Computed values

α-WB (I41/amd), (001) biaxial strain, ε = +0.8% / r2SCAN / length of lattice vector a 3.158 Å / unit-cell edge length c 16.80 Å / crystallographic density Dx 15.44 g/cm³ / average nearest-neighbor distance 2.116 Å / shortest W–neighbor distance in the first coordination shell 2.335 Å / maximum first-shell bond length around tungsten 2.465 Å; vs expt.: unstrained WB (tetragonal, I41/amd): density 15.5 g/cm³; unstrained WB (α, MoB type, I41/amd): a = 3.115, c = 16.93 Å
Ge2Si3 (C2/m), (001) biaxial strain, ε = -1% / Tersoff (force field) / volume 20.7 Å3/atom